DFT results

According to Stillinger-Weber (force field), Zn₅SeTe₄ in R3m, rhombohedral has an elastic constant C44 of 22.63 GPa, a Voigt-Reuss-Hill Poisson ratio ν_VRH of 0.324, a longitudinal wave speed c_L in a polycrystal of 4.084 km s⁻¹, a speed of sound (shear waves, polycrystal) of 2.084 km s⁻¹ and an elastic Debye temperature θ_D of 231.2 K.

At the SevenNet-l3i5 (machine-learned potential) level, CdPdSr in P6̄m2, hexagonal shows an elastic constant C44 of 15.38 GPa, a Voigt-Reuss-Hill Poisson ratio ν_VRH of 0.351, a longitudinal wave speed c_L in a polycrystal of 2.948 km s⁻¹, a speed of sound (shear waves, polycrystal) of 1.413 km s⁻¹ and an elastic Debye temperature θ_D of 158.2 K.

According to PET-MAD-S 1.6 (machine-learned potential), LiBaN in P42/mmc has an elastic constant C44 of 12.85 GPa, a Voigt-Reuss-Hill Poisson ratio ν_VRH of 0.341, a longitudinal wave speed c_L in a polycrystal of 4.134 km s⁻¹, a speed of sound (shear waves, polycrystal) of 2.033 km s⁻¹ and an elastic Debye temperature θ_D of 248.4 K.

At the PET-MAD-S 1.6 (machine-learned potential) level, RuNbC in P3m1, trigonal shows an elastic constant C44 of 61.75 GPa, a Voigt-Reuss-Hill Poisson ratio ν_VRH of 0.389, a longitudinal wave speed c_L in a polycrystal of 5.910 km s⁻¹, a speed of sound (shear waves, polycrystal) of 2.518 km s⁻¹ and an elastic Debye temperature θ_D of 361.7 K.

According to PET-MAD-S 1.6 (machine-learned potential), BiTeF in R3̄m, rhombohedral has an elastic constant C44 of 9.30 GPa and a Voigt-Reuss-Hill Poisson ratio ν_VRH of 0.362.

At the GGA-PBEsol level, PbGa₂CdAs₄ in I4̄2m, tetragonal shows an elastic constant C44 of 36.51 GPa, a Voigt-Reuss-Hill Poisson ratio ν_VRH of 0.292, a longitudinal wave speed c_L in a polycrystal of 3.942 km s⁻¹, a speed of sound (shear waves, polycrystal) of 2.136 km s⁻¹ and an elastic Debye temperature θ_D of 239.9 K.

At the MACE-MPA-0 (machine-learned potential) level, CuTiBa₂N in P4/mmm, tetragonal shows an elastic constant C44 of 21.49 GPa, a Voigt-Reuss-Hill Poisson ratio ν_VRH of 0.271, a longitudinal wave speed c_L in a polycrystal of 3.761 km s⁻¹, a speed of sound (shear waves, polycrystal) of 2.107 km s⁻¹ and an elastic Debye temperature θ_D of 230.7 K.

According to PET-OMat-S (machine-learned potential), Hf3TiCN3 in I4mm has an elastic constant C44 of 137.1 GPa, a Voigt-Reuss-Hill Poisson ratio ν_VRH of 0.237, a longitudinal wave speed c_L in a polycrystal of 6.290 km s⁻¹, a speed of sound (shear waves, polycrystal) of 3.694 km s⁻¹ and an elastic Debye temperature θ_D of 540.7 K.

According to LDA, Hg₂Cd₂SSe₃ in P3m1, trigonal has an elastic constant C44 of 13.20 GPa, a Voigt-Reuss-Hill Poisson ratio ν_VRH of 0.381, a longitudinal wave speed c_L in a polycrystal of 3.387 km s⁻¹, a speed of sound (shear waves, polycrystal) of 1.484 km s⁻¹ and an elastic Debye temperature θ_D of 167.1 K.

According to PET-OMAD-S (machine-learned potential), CdKP in P6̄m2, hexagonal has an elastic constant C44 of 9.85 GPa, a Voigt-Reuss-Hill Poisson ratio ν_VRH of 0.259, a longitudinal wave speed c_L in a polycrystal of 3.853 km s⁻¹, a speed of sound (shear waves, polycrystal) of 2.197 km s⁻¹ and an elastic Debye temperature θ_D of 240.4 K.

According to LDA, InZnMg in F4̄3m, cubic has an elastic constant C44 of 34.03 GPa, a Voigt-Reuss-Hill Poisson ratio ν_VRH of 0.277, a longitudinal wave speed c_L in a polycrystal of 4.223 km s⁻¹, a speed of sound (shear waves, polycrystal) of 2.347 km s⁻¹ and an elastic Debye temperature θ_D of 284.5 K.

According to EAM (force field), CuAg₂W in P4/mmm, tetragonal has an elastic constant C44 of 62.24 GPa, a Voigt-Reuss-Hill Poisson ratio ν_VRH of 0.379, a longitudinal wave speed c_L in a polycrystal of 4.081 km s⁻¹, a speed of sound (shear waves, polycrystal) of 1.802 km s⁻¹ and an elastic Debye temperature θ_D of 239.5 K.

At the PET-OMAD-S (machine-learned potential) level, AuK₅O₂Te in P4/mmm, tetragonal shows an elastic constant C44 of 7.18 GPa, a Voigt-Reuss-Hill Poisson ratio ν_VRH of 0.293, a longitudinal wave speed c_L in a polycrystal of 3.304 km s⁻¹, a speed of sound (shear waves, polycrystal) of 1.789 km s⁻¹ and an elastic Debye temperature θ_D of 193.4 K.

At the MACE-MPA-0 (machine-learned potential) level, Lu4SiGe3O14 in R-3m shows an elastic constant C44 of 120.9 GPa, a Voigt-Reuss-Hill Poisson ratio ν_VRH of 0.266, a longitudinal wave speed c_L in a polycrystal of 6.619 km s⁻¹, a speed of sound (shear waves, polycrystal) of 3.737 km s⁻¹ and an elastic Debye temperature θ_D of 561.1 K.

According to PET-OMat-S (machine-learned potential), zirconium carbosulfide in R3m, rhombohedral has an elastic constant C44 of 134.5 GPa, a Voigt-Reuss-Hill Poisson ratio ν_VRH of 0.218, a longitudinal wave speed c_L in a polycrystal of 7.183 km s⁻¹, a speed of sound (shear waves, polycrystal) of 4.311 km s⁻¹ and an elastic Debye temperature θ_D of 569.7 K.

At the MACE-MPA-0 (machine-learned potential) level, VTi₇C₄ in R3m, rhombohedral shows an elastic constant C44 of 47.61 GPa, a Voigt-Reuss-Hill Poisson ratio ν_VRH of 0.304, a longitudinal wave speed c_L in a polycrystal of 6.859 km s⁻¹, a speed of sound (shear waves, polycrystal) of 3.638 km s⁻¹ and an elastic Debye temperature θ_D of 514.2 K.